DFT results

Task: estimate the DFT-r2SCAN result for Sn₂Cu₂Y in C2/m.
Answer: absorption of a small sphere in water (400 to 700 nm) 14 μm²/μm³ and absorption of a small sphere in water (700 to 1350 nm) 5.2 μm²/μm³

Task: estimate the DFT-r2SCAN result for Pd₅Se₄ in P2₁/c.
Answer: states at the Fermi level 0.39 per eV per atom

Q: What does GW (G₀W₀@r²SCAN) give for anti-Ruddlesden–Popper Ba₄As₂O?
A: The calculated least direct gap is 1.62 eV, the quasiparticle weight at valence top is 0.75, the quasiparticle weight at conduction bottom is 0.77, the calculated band gap with spin-orbit coupling is 1.54 eV and the calculated least direct gap with spin-orbit coupling is 1.54 eV.

Task: estimate the r²SCAN+rVV10 result for AgKClF in P6₃mc.
Answer: energy above hull 73 meV/atom, cohesive energy 3.32 eV/atom and density 3.75 g/cm³

Q: What does DFT-r2SCAN give for AlPdMg in Pbcm?
A: The colour CIELAB (L*) is 83, the colour CIELAB (a*) is 2, the colour CIELAB (b*) is 3 and the colour CIELAB (C*) is 3.

Task: estimate the DFT-r2SCAN result for Zn₄Cu₄Ca₃ in Immm.
Answer: interband ε2 (3 eV) 4.2 and interband ε2 (5 eV) 3.8

Task: estimate the DFT-r2SCAN result for ZnPt₄Sr₂Sb₃ in P4̄m2.
Answer: width of hyperbolic range 0.00 eV and mean interband ε2 from 800 to 2500 nm 21

Task: estimate the DFT-r2SCAN result for Mg₉LaSr₂ in R3̄m.
Answer: states at the Fermi level 0.67 per eV per atom